At the r2SCAN+rVV10 level, a free-standing (011) film of 8 cation layers cut from polar orthorhombic (Pca21) Hf0.5Zr0.5O2 (polar axis c, Hf and Zr in alternate planes, in-plane lattice relaxed, with areas as cut, with 1 × (OH⁻ added on the positive face and H⁺ added on the negative face) per 37 Å² cell) (remark: not checked against measurements) shows a mean bond length in cation layer 7 (counted from the polarization's positive face) of 2.141 Å and a mean bond length in cation layer 8 (counted from the polarization's positive face) of 2.082 Å.
According to r2SCAN+rVV10, a free-standing (111) film of 8 cation layers cut from cubic P-43m HfO2 (bare, held to its symmetry) (remark: not checked against measurements; keeps its phase only while its symmetry is held) has a mean bond length in cation layer 7 (counted from the face with the higher vacuum level) of 2.163 Å and a mean bond length in cation layer 8 (counted from the face with the higher vacuum level) of 2.170 Å.
According to r2SCAN+rVV10, a free-standing (101) film of 8 cation layers cut from polar orthorhombic (Pca21) ZrO2 (polar axis c, with 2 × (F⁻ added on the positive face and O replaced by F on the negative face) per 37 Å² cell) (remark: not checked against measurements) has a mean bond length in cation layer 7 (counted from the polarization's positive face) of 2.133 Å and a mean bond length in cation layer 8 (counted from the polarization's positive face) of 2.067 Å.